Computed values

Hf2VGa2 [#127] by DFT-r2SCAN -> mean Hf Bader volume 15.9 Å^3, mean V Bader volume 15.9 Å^3, mean Ga Bader volume 20.8 Å^3
FeRu2Ir3 [#11] by DFT-r2SCAN -> mean Fe Bader volume 9.5 Å^3, mean Ru Bader volume 13.2 Å^3, mean Ir Bader volume 15.4 Å^3
CaNi5P3 [#63] by DFT-r2SCAN -> mean Ca Bader volume 13.0 Å^3, mean Ni Bader volume 11.2 Å^3, mean P Bader volume 15.9 Å^3
KLu5S8 [C2/m] by r²SCAN+rVV10 -> mean K Bader volume 25.1 Å^3, mean Lu Bader volume 13.7 Å^3, mean S Bader volume 31.4 Å^3
Sr3Cu2Ga2 [#57] by DFT-r2SCAN -> mean Sr Bader volume 21.6 Å^3, mean Cu Bader volume 23.2 Å^3, mean Ga Bader volume 32.8 Å^3
YRh4B4 [P42/n] by DFT-r2SCAN -> mean Y Bader volume 14.8 Å^3, mean Rh Bader volume 16.0 Å^3, mean B Bader volume 8.2 Å^3
Rb2GdInO4 [#164] by DFT-r2SCAN -> mean Rb Bader volume 22.3 Å^3, mean Gd Bader volume 14.6 Å^3, mean In Bader volume 13.2 Å^3, mean O Bader volume 15.1 Å^3
BaVO(H2PO4)(PO4)·H2O [P21/c] by r²SCAN+U -> mean Ba Bader volume 24.3 Å^3, mean V Bader volume 7.3 Å^3, mean H Bader volume 1.4 Å^3, mean P Bader volume 2.8 Å^3, mean O Bader volume 15.1 Å^3